| formula | space group | system | theory | remark | mean electron mass [m_e] |
|---|---|---|---|---|---|
| monoclinic Zr2Se3S3 | #6 | 2D sheet, 1-layer slab | PBE+D3(BJ) | doubtful | 0.52 |